1. a 4-atom Re cluster on θ-TaN(0001), with a full layer of NH in the places of the next N, unreacted with the surface: RPBE (remark: the same calculation in r2SCAN+rVV10 missed its lab check; a lower flat form between the capping groups may have been missed; rests on an intact structure that is metastable against reacting with the surface; an idealized termination) energy of the heaped or upright form relative to the flat-lying form -2.66 eV